Simulation summary

surface reaction CH3C(C)CH2(ads) + O(ads) → CH3C(C)CH(ads) + OH(ads) on Ru(0001) by harmonic transition-state theory on optB88-vdW//rev-vdW-DF2 (remark: the same calculation in rev-vdW-DF2 missed its lab check on barriers) => log10 of the forward rate coefficient in s⁻¹ per surface site at 200 °C, for unit coverages of the reactants -2.0, log10 of the forward rate coefficient in s⁻¹ per surface site at 300 °C, for unit coverages of the reactants 0.7, log10 of the forward rate coefficient in s⁻¹ per surface site at 400 °C, for unit coverages of the reactants 2.6, log10 of the reverse reaction rate per site in s⁻¹ at unit coverages and 300 °C 4.3